Computed values

1. substrate-free Hf0.5Zr0.5O2 film with a thickness of 2 cation layers, cut parallel to the (010) plane of the polar Pca21 crystal, polar axis c, Hf and Zr in alternate planes, with 2 H2O taken up on each face per 27 Å² cell: one-shot HSE06 on r²SCAN+rVV10 orbitals and geometries (remark: the same calculation in r2SCAN+rVV10 missed its lab check) surface formation energy (mean of both faces, relative to the crystal and free H2O at 0 K) 0.0 J/m2
2. substrate-free ZrO2 film with a thickness of 8 cation layers, cut parallel to the (110) plane of the polar Pca21 crystal, polar axis c, with 1 × (O added as a peroxide) on each face per 37 Å² cell: r²SCAN on r²SCAN+rVV10 geometries (remark: not checked against measurements) surface formation energy (mean of both faces, relative to the crystal and free O2 at 0 K) 1.7 J/m2, total energy referenced to the bulk monoclinic (P21/c) crystal and isolated O2 molecules at T = 0 K 533.2 meV per cation, energy of the uncleaved crystal above the bulk monoclinic phase (space group P21/c) 50.0 meV per cation, ΔE_rxn for bare film + O2 → surface peroxide, per O added (negative if exothermic) 0.029 eV, abs(E_vac(top face) − E_vac(bottom face)) 0.01 eV